Calculated properties

the gas-phase reaction Pb(OH)2 → Pb(OH) + OH was studied in ωB97M(2)//PBE0-D3(BJ) (remark: not checked against measurements), where its reaction enthalpy for bond cleavage at 298 K equals 334.3 kJ/mol.

the gas-phase reaction Ni(MeCp)(allyl) → Ni(allyl) + MeCp was studied in r2SCAN-D4//PBE0-D3(BJ) (remark: not checked against measurements), where its reaction enthalpy for bond cleavage at 298 K equals 398.7 kJ/mol.

the gas-phase reaction WCl3(OiPr)3 → WCl3(OiPr)2 + OiPr was studied in r2SCAN-D4//PBE0-D3(BJ) (remark: not checked against measurements), where its reaction enthalpy for bond cleavage at 298 K equals 310.3 kJ/mol.

Within CCSD(T)//PBE0-D3(BJ), the gas-phase reaction Ru(PhEt)(cod) → Ru(PhEt) + cod (PhEt: ethylbenzene, cod: 1,5-cyclooctadiene) (remark: not checked against measurements) is found to have a reaction enthalpy for bond cleavage at 298 K of 394.5 kJ/mol.